Computed values

Compound, Space group, Method, Shear modulus [GPa], Young's modulus (Y) [GPa]
In₂CaP₂, P6₃/mmc, r²SCAN+rVV10, 40, 99
tantalum borate, I4₁/amd, DFT-r2SCAN, 171, 432
Sc2Hg3In3, Pmmm, DFT-r2SCAN, 32, 83
Sb₄SeS₂, R-3m, r²SCAN+rVV10, 21, 52
InScTe₃, R3m, DFT-r2SCAN, 14, 35
Nb₂Ta₂Ti, C2/m, DFT-r2SCAN, 38, 107
Zn₂MgTe₃, Cmc2₁, r²SCAN+rVV10, 19, 51
CuC₃N₃H₅SBr, P2₁/c, r²SCAN+rVV10, 6, 17
AlGa₂Sb₃, I-4m2, r²SCAN+rVV10, 34, 85
SrI₄, C2/m, DFT-r2SCAN, 3, 9
Sc2OsAu, Fm-3m, DFT-r2SCAN, 45, 122
K2Cu3US5, Cmcm, r²SCAN+rVV10, 24, 60
ordered Sr₀.₅Ca₀.₅Zn, Pmc2₁, r²SCAN+rVV10, 13, 34
Tl₄Ca₃, R-3, DFT-r2SCAN, 16, 41
ilmenite-type sodium niobate, R-3, DFT-r2SCAN, 44, 112
PtPb₂O₆, Pnnm, DFT-r2SCAN, 65, 170